crystal; symmetry; system; theory; remark; result
the reaction CH3CHCH2* → CH3CCH2* + H* on Al-terminated γ-TiAl(110); -; -; optB88-vdW//rev-vdW-DF2; not checked against measurements; reaction energy (each species adsorbed separately) -0.36 eV
the reaction Ti(NH3)Cl2* → Ti(NH3)Cl* + Cl* on N/Ti-terminated TiN(100); -; -; harmonic transition-state theory on RPBE//rev-vdW-DF2; a lower minimum than the products' lies just after the saddle; log10 of the backward rate constant in s⁻¹ (300 °C, per site at unit coverages) 13.1
Mo_W in a-W₂N; -; mean over sites; RPBE on r2SCAN geometries; "not checked against measurements; a learned potential made the glass; sites were chosen for an easy hop of the host's atom"; "binding energy to a neighbouring W vacancy (positive if they attract) 0.03 eV; barrier to hop into a neighbouring W vacancy 1.38 eV; activation energy of the vacancy hop relative to W's own (barrier difference less binding) -0.25 eV"
the reaction HfI* → Hf* + I* on Si-terminated HfSi(210) (axes b < c < a); -; -; rev-vdW-DF2; "this method missed its lab check; the top lies below the separated reactants or products"; activation barrier from the adsorbed reactant 0.85 eV
4H-CSi; #186; nitrogen-hydrogen pair (N_C–Hᵢ), 4H polytype, charge +1, spin 1/2, on the quasi-cubic site of C, about Cs symmetry; DD-PBE0 on HSE06 geometries; this charge is never the stable one; "net spin on all the C atoms 0.36 electrons; net spin on all the H atoms 0.44 electrons; net spin on all the N atoms 0.02 electrons; net spin on all the Si atoms 0.18 electrons"
Si-O bond breaking by H₃PO₄(aq) plus H₃O⁺(aq) in SiO₂ modeled as a SiF₃-OSiH₃ cluster; -; 3 further explicit waters, etchant at 1 mol/L, its parts already together, associative path; ωB97M-V/C-PCM//B3LYP-D4; "this method missed its lab check; no saddle was found, so a constrained structure stands in for it"; Gibbs energy of the third transition state relative to the separated reactants (Si-O breaks, 25 °C) 66.4 kJ/mol
single Ir atom on unsupported graphene with a six-carbon hole (one ring) functionalized with F, one per rim atom on all 6 rim atoms; -; -; HSE06+rVV10 on r2SCAN+rVV10 geometries; "the same calculation in r2SCAN+rVV10 missed its lab check; the highest hop lies on one face, not in the crossing"; "energy relative to the free atom (at the transition state for passing through) 0.08 eV; energy relative to an adatom on the pristine sheet (at the transition state for passing through) 1.26 eV"
H-covered In0.5Ga0.5P(001)-2×2; -; "band of the antisymmetric P-H stretch of PH2 bonded to P (one mode per cell) at the reacting site after the step PH3(g) + H* → PH2* + H2(g) (at a surface P atom; with one H on each dimer), 1.3 nm² cell"; PBEsol; "not checked against measurements; the product may have lower forms; rough, from few k-points"; infrared intensity (per cell, summed over both in-plane directions) 8.3 km/mol
gaseous TiCl2(OH); -; name: dichloro(hydroxo)titanium; CCSD(T)//ωB97X-D3(BJ); "not checked against measurements; a structure keeps a stray imaginary mode"; "adiabatic electron affinity 1.28 eV; anion vertical detachment energy 1.77 eV"
a layer of atomic N on the Pt(111) surface; -; 4.2 N atoms/nm²; rev-vdW-DF2; "this method missed its lab check on pure metals; metastable, as a structure with two adatoms bonded lies lower"; mean adsorption energy per N atom (N taken from gaseous NH3 minus 3/2 H2, negative if exothermic) 1.24 eV
HCl* + O* → OH* + Cl* on an Al/Co-terminated CoAl(110) slab; -; -; rev-vdW-DF2; "this method missed its lab check; the top lies below the separated reactants or products"; activation barrier from the separately adsorbed reactants -0.02 eV
bare Mo(110) surface; -; "reaction MoO2Cl2 → MoO2Cl2* (between the inhibitors) at a full inhibitor layer of ethanethiol (bound by EtSH → C2H5S* + ½ H2; 5.9 per nm²), less one molecule per cell,, 1.54 nm² cell"; optB88-vdW//r2SCAN+rVV10; "not checked against measurements; the top may be a constrained point on the way into the layer"; transition-state energy (relative to the separated reactants) -1.08 eV
bare W(110) surface; -; full inhibitor layer of C6H6 (bound by C6H6 → C6H5* + ½ H2), 1.48 nm² cell, 2.7 molecules per nm²; optB88-vdW//r2SCAN+rVV10; r2SCAN+rVV10 missed its lab check on layers' densities and losses; "mean reaction energy per molecule -1.30 eV; reaction energy of putting back the most weakly held molecule -0.99 eV"
amorphous In-Zn oxide (In:Zn = 1:3); -; "H atom (neighbours Zn at 1.70 Å (which has 2 O), Zn at 1.71 Å (3 O); nearest O at 2.91 and 2.93 Å) at an O vacancy holding two H (charge +1; as two H on metals; the missing O was bonded to 4 Zn; nearest metals Zn at 1.7 Å, Zn at 2.0 Å, Zn at 2.5 Å, Zn at 3.2 Å and Zn at 3.5 Å)"; r2SCAN; "a learned potential made the glass; the structure isn't a minimum in HSE06; this form is never the stable one in HSE06"; "isotropic ¹H hyperfine coupling 25.3 MHz; principal ¹H hyperfine value (smallest in size) 23.1 MHz; principal ¹H hyperfine value (middle in size) 25.2 MHz; principal ¹H hyperfine value (largest in size) 27.4 MHz"
SiH₂I₂ adsorbate on the silicon-terminated (112) face of tetragonal-phase WSi₂; -; -; rev-vdW-DF2; this method missed its lab check; "adsorption energy (negative if bound) -0.63 eV; formation energy (against HI(g), SiH4(g) and H2(g)) -1.97 eV"
Rh₃Ti; #221; (110) top surface, current in that plane and perpendicular to [001], single crystal with fully diffuse surfaces; r2SCAN + a Boltzmann size-effect model; "not checked against measurements; its bulk resistivity comes from a calculation that missed its lab check"; "square-wire resistivity at 295 K (5 nm wide) 26.8 μΩ cm; square-wire resistivity at 295 K (10 nm wide) 19.2 μΩ cm; square-wire resistivity at 295 K (20 nm wide) 15.4 μΩ cm"
Rh; #225; one chlorine atom captured by a single vacancy; r2SCAN; "not checked against measurements; the small cell strains the interstitial, raising its energy"; "log10 of the vacancies per host atom needed to trap half of the Cl (100 °C) -61.5; log10 of the vacancies per host atom needed to trap half of the Cl (400 °C) -35.1; log10 of the vacancies per host atom needed to trap half of the Cl (800 °C) -22.9"
amorphous HfO₂ with 6.7×10¹⁴ OH/cm²; -; "reaction O-H* + Hf(NMe2)4 → O-Hf(NMe2)3* + HNMe2 (Hf(NMe2)4 = tetrakis(dimethylamido)hafnium) at a full inhibitor layer of trimethoxy(propyl)silane (bound by Si(nPr)(OMe)3 + H* → SiC5H13O2* + CH4O; 2.5 per nm²), 1.19 nm² cell"; ωB97M-V//r2SCAN+rVV10; "not checked against measurements; an unconfirmed saddle; one patch of a glass that a learned potential made"; "transition-state energy (relative to the separated reactants) 1.56 eV; activation barrier (from the adsorbed state) 2.34 eV; shift of the transition-state energy by the inhibitor (inhibited less uninhibited surface, each at its best site) 3.68 eV"
dimerized Si(100) (2×1) carrying 3.4 F atoms/nm² on former Cl sites of an adlayer of one Cl per dimer atom; -; recoil ejection of SiF from the surface, kick along the outward normal to the group SiF as a whole, which has 3 Si-Si bonds to the surface and whose Si lies 1.93 Å below the highest atom, 1.18 nm² cell at 0 K, one trajectory after a recoil of 8.091 eV; r2SCAN molecular dynamics; -; "kinetic energy of the SiF along the normal (at 112.05 fs) 0.82 eV; kinetic energy of the SiF along the normal (at 141.48 fs) 0.58 eV"
CoBr(CO)₂⁻(g) → Co(CO)₂(g) + Br⁻(g); -; -; ωB97M-V//ωB97X-D3(BJ); "not checked against measurements; the double hybrid and the other functionals disagree; unsure, as CCSD(T) disagrees; spin-contaminated"; dissociation energy at 0 K 1.69 eV
pristine Ag(111); -; ordered monolayer of the thiol C12H10S (R-SH → RS* + ½ H2, R = biphenyl-4-yl), 4.63 molecules per nm², 2 per cell; BEEF-vdW on rev-vdW-DF2 geometries; "this kind of calculation missed its lab check; without the metal adatoms that real thiolates bind; such changes were mostly too negative"; change in work function on coating -0.47 eV
AlRu; #221; freestanding NW (wire axis ∥ [100], D = 1.47 nm), 38 atoms per repeat, as Al19Ru19, 300 K, current along the wire; PBEsol on rescaled r2SCAN geometries; "not checked against measurements; functionals differ widely on its moments; the k-mesh may miscount a channel"; "ballistic conductance 22.2 G₀; ballistic conductance per cross-sectional area 1.02 ×10¹⁵ S/m²; ratio to the bulk's ballistic conductance per area 0.799; ratio to the bulk's conductivity (at the same constant relaxation time) 0.469"
amorphous In-Ga-Zn oxide (In:Ga:Zn = 4:2:3); -; Zn atom (bonded to 4 O at 1.92 to 2.02 Å), defect-free, quenched sample 1; r2SCAN with semicore states; "such values missed their lab check; a learned potential made the glass; the sign means little, as η is near 1"; quadrupole coupling C_Q of ⁶⁷Zn 6.7 MHz
InGaZnO₄ in a low-density amorphous state at 5.24 g/cm³; -; O atom (bonded to 2 In and 1 Zn at 1.90 to 2.09 Å), defect-free, quenched sample 3; LAK on r2SCAN geometries; "such values missed their lab check; a learned potential made the glass"; quadrupole coupling C_Q of ¹⁷O 3.51 MHz